Computed values

TaNiBe (space group P4/nmm)
functional: r²SCAN
bulk modulus K: 198 GPa

Ir3O6(O2) (space group P21/c)
functional: r²SCAN
bulk modulus K: 158 GPa

Ge3As2Te6 (space group R-3m)
functional: r²SCAN+rVV10
modulus of elasticity in shear: 30 GPa
elastic modulus (E): 72 GPa

Al2ZrTe4 (space group R3m)
functional: rev-vdW-DF2
net magnetic moment μ: 0.00 μB/atom

Cu31O16 (space group R-3m)
functional: r²SCAN
formation enthalpy: -0.48 eV per atom

BiPdO4 (space group Cmmm), (310) face
functional: r²SCAN
surface energy σ: 0.94 J/m^2

EuAl35ON35 (space group P3m1)
functional: r²SCAN
formation enthalpy: -1.62 eV per atom

CaZr6C2 (space group P-3m1)
functional: r²SCAN
remark: the magnetic order is undecided
largest local moment: 0.15 μ_B
magnetisation μ0M: 0.00 T
magnitude of the spin polarisation P at the Fermi energy: 0.00 %
energy advantage of parallel spin alignment over the best alternative arrangement: -1 meV per magnetic atom

L12 TiPt3 (space group Pm-3m)
functional: r²SCAN with the RPA's correction
mean energy of a vacancy set including the random-phase approximation correction: 1.49 eV

V2Mo3O12 (space group P1)
functional: r²SCAN+U
largest local moment: 0.96 μ_B
magnetisation μ0M: 0.00 T
energy advantage of parallel spin alignment over the best alternative arrangement: -9.2 meV per magnetic atom

BaLa2Co5NiSi6 (space group I-4m2)
functional: r²SCAN
modulus of elasticity in shear: 59 GPa
elastic modulus (E): 145 GPa

Mg2Nb2C (space group P-3m1)
functional: r²SCAN
calculated energy band gap: 0.00 eV